- SiO2(101) (α-cristobalite, 4.9 single silanols/nm²), reaction Zn-O-H* + GaMe3 → Zn-O-GaMe2* + CH4 (next cycle's ligand exchange; following O-H* + ZnMe2 → O-ZnMe* + CH4 and then O-ZnMe* + H2O → O-Zn(OH)* + CH4; the grafted Zn is bonded to one O and one OH of the surface), cell area 1.63 nm²: RPBE//r2SCAN+rVV10 (remark: not checked against measurements) adsorption energy before reaction (negative if bound) -0.19 eV, reaction energy (from the separated reactants to the separated products) -0.68 eV, reaction energy (from the separated reactants to the adsorbed products, before desorption) -0.63 eV, desorption energy of the gaseous product -0.05 eV
- Cl-terminated Ge(001)-(2×1), reaction GeH4(g) + Cl* → GeH3* + HCl(g) (exchange with a surface group; the two bonds swap partners) at a surface Ge atom, 2.56 nm² supercell: HSE06-D3(BJ)//r2SCAN+rVV10 (remark: not checked against measurements) adsorption energy before reaction (negative if bound) -0.18 eV, reaction energy (from the separated reactants to the separated products) -0.12 eV, reaction energy (from the separated reactants to the adsorbed products, before desorption) -0.22 eV, desorption energy of the gaseous product 0.11 eV
- H-covered Si(001)-(2×1) with rebonded SB step edges, apart from the reacting sites, reaction SnH4(g) → SnH3* + H* (dissociative adsorption) at the two atoms of the upper terrace's last dimer (bare Si and bare Si), 4.73 nm² supercell: RPBE//r2SCAN+rVV10 (remark: not checked against measurements) adsorption energy before reaction (negative if bound) 0.02 eV, reaction energy (from the separated reactants to the product) -2.06 eV
- (10-10) face of beta-Si3N4 carrying 4.5 NH2 and 4.5 NH groups per square nanometer, etch step (*N)3Si(NH2) + HCl(g) → (*N)2SiCl(NH2) + *NH (HCl breaking the Si-N back bond), cell area 1.32 nm²: rev-vdW-DF2//r2SCAN+rVV10 (remark: not checked against measurements; a proton is already shared or passed in the adsorbed state) adsorption energy before reaction (negative if bound) -1.47 eV